Within DFT (LDA), Sn2RbCsBr6 (P4/mmm) (superlattice with a 2 + 2 repeat) (remark: doubtful: the gap is so narrow that the bands may be inverted) is found to have an effective mass of electrons of 0.07 m0.
Within DFT-PBEsol, Mg3S2Se (R3) is found to have an effective mass of electrons of 0.23 m0.
ZnCd3S2TeSe (Pm) (superlattice with a 1 + 1 repeat) was studied in DFT-PBE, where its effective mass of electrons equals 0.08 m0.
Within DFT-PBE, Ga3In3P5As (Cm) (superlattice with a 1 + 1 repeat) is found to have an effective mass of electrons of 0.07 m0.
Within PW91, SiSe2 (I-42d) is found to have an effective mass of electrons of 0.54 m0.
GaCuSeS (I2_12_12_1) (superlattice with a 3 + 3 repeat) was studied in DFT-PBE, where its effective mass of electrons equals 0.06 m0.
WMoS2TeSe (P3m1) (2 + 2 superlattice) was studied in PBE+D3(BJ) (remark: doubtful: the gap is so narrow that the bands may be inverted), where its effective mass of electrons equals 0.67 m0.
SnCsICl2 (P4/mmm) was studied in DFT-PBE, where its effective mass of electrons equals 0.10 m0.
PbSnS2 (P2_1/m) (superlattice with a 4 + 4 repeat) was studied in DFT (LDA), where its effective mass of electrons equals 0.24 m0.
GaAlIn2As2P2 (Pmm2) (superlattice with a 2 + 2 repeat) was studied in DFT-PBEsol, where its effective mass of electrons equals 0.06 m0.
Within DFT-PBE, MgZnSi2S6 (P1) (2 + 2 superlattice) (remark: doubtful) is found to have an effective mass of electrons of 0.70 m0.
Within DFT-r2SCAN, Al3InAs2P2 (Amm2) (superlattice with a 3 + 3 repeat) (remark: doubtful) is found to have an effective mass of electrons of 0.34 m0.
In2Ga2SSe3 (P3m1) was studied in rVV10, where its effective mass of electrons equals 0.08 m0.
AlInN2 (Pmc2_1) was studied in DFT-PBEsol, where its effective mass of electrons equals 0.17 m0.
Al2B2N2AsP (P3m1) (superlattice with a 1 + 1 repeat) was studied in RPBE, where its effective mass of electrons equals 0.27 m0.
Within PBE+D3(BJ), zirconium tetrabromide (P2/c) (remark: doubtful) is found to have an effective mass of electrons of 2.78 m0.
GaAlSc2N4 (P2/m) (superlattice with a 2 + 2 repeat) was studied in DFT-PBE, where its effective mass of electrons equals 0.38 m0.
ZnCdHg2S4 (Pm) (1 + 1 superlattice) was studied in DFT-PBE, where its effective mass of electrons equals 0.07 m0.
Within DFT-r2SCAN, In2AgNaSe4 (I-4) (superlattice with a 1 + 1 repeat) is found to have an effective mass of electrons of 0.15 m0.
Within LDA+U, GaScCu2O4 (P-3m1) (superlattice with a 1 + 1 repeat) is found to have an effective mass of electrons of 0.45 m0.
Al2Ga2AsP2Sb (Pm) was studied in DFT (LDA) (remark: doubtful: the gap is so narrow that the bands may be inverted), where its effective mass of electrons equals 0.15 m0.
Within DFT-PBE, Zr2S3Te (C2) is found to have an effective mass of electrons of 0.94 m0.
CdMgO2 (P-4m2) was studied in DFT-PBEsol, where its effective mass of electrons equals 0.21 m0.
Within DFT-PBEsol, GaAlAs2 (P3m1) is found to have an effective mass of electrons of 0.07 m0.